PBEsol+D3 run on CdPbF6 in R-3 finished: formation enthalpy = -2.1 eV atom⁻¹
DFT (r2SCAN) run on SbCrF₆ in R3̄ finished: formation enthalpy = -2.7 eV atom⁻¹
hybrid DFT (HSE06) run on Al₃CuNiPt in P3m1 finished: formation enthalpy = -0.7 eV atom⁻¹
PET-MAD-S 1.6 (machine-learned potential) run on AlGeP in P3m1 finished: formation enthalpy = -0.4 eV atom⁻¹
optB88-vdW run on PdAuY₂ in Fm3̄m (remark: doubtful: it includes the strain energy of another functional's geometry) finished: formation enthalpy = -0.9 eV atom⁻¹
DFT-PBEsol run on In5Al3P4Sb4 in R3m finished: formation enthalpy = -0.1 eV atom⁻¹
DFT (LDA) run on Al₄N₃P in P3m1 finished: formation enthalpy = -1.2 eV atom⁻¹
rev-vdW-DF2 run on Pd₄Ag₄Ge in I4/mmm finished: formation enthalpy = -0.1 eV atom⁻¹
DFT-PBEsol run on Au₄O₃ in I4₁/amd finished: formation enthalpy = 0.1 eV atom⁻¹
DFT (LDA) run on Y4AuZn in P4/mmm finished: formation enthalpy = -0.4 eV atom⁻¹
MACE-MPA-0 (machine-learned potential) run on Be₂Ge₂BiSb₃ in C2 finished: formation enthalpy = 0.1 eV atom⁻¹
hybrid DFT (HSE06) run on MgCd2SSe2 in P3m1 (remark: doubtful: it includes the strain energy of another functional's geometry) finished: formation enthalpy = -0.9 eV atom⁻¹
vdW-DF-cx run on Cu2ZnGeTe4 in I-42m (remark: doubtful: it includes the strain energy of another functional's geometry) finished: formation enthalpy = -0.1 eV atom⁻¹
DFT (r2SCAN) run on ZnBeTe₂ in Pmc2₁ finished: formation enthalpy = -0.5 eV atom⁻¹
vdW-DF-cx run on CdKCl₂Br in P4/mmm finished: formation enthalpy = -1.5 eV atom⁻¹
hybrid DFT (HSE06) run on CaSrOTe in P6₃mc finished: formation enthalpy = -2.1 eV atom⁻¹
SCAN+rVV10 run on Al₂RhPd₃Ta₂ in I4mm finished: formation enthalpy = -0.8 eV atom⁻¹
PET-MAD-S 1.6 (machine-learned potential) run on MoTi₃ in Immm finished: formation enthalpy = -0.1 eV atom⁻¹
MACE-MPA-0 (machine-learned potential) run on SbAlO₃ in R3m finished: formation enthalpy = -2.2 eV atom⁻¹
hybrid DFT (HSE06) run on Sc₆Mg₂BO in Fm3̄m finished: formation enthalpy = -0.8 eV atom⁻¹
DFT (r2SCAN) run on ordered AuTe₀.₅S₀.₅ in Cmc2₁ (remark: doubtful: it relaxed to a cell whose proportions differ from the given one's by over 8%) finished: formation enthalpy = 0.0 eV atom⁻¹
DFT-PBEsol run on CaK₂Ge₂S₄ in C2/m finished: formation enthalpy = -1.1 eV atom⁻¹
hybrid DFT (HSE06) run on Mg2HgZnS4 in P3m1 finished: formation enthalpy = -1.1 eV atom⁻¹
DFT (r2SCAN) run on half-Heusler HfCoBi in F-43m finished: formation enthalpy = -0.3 eV atom⁻¹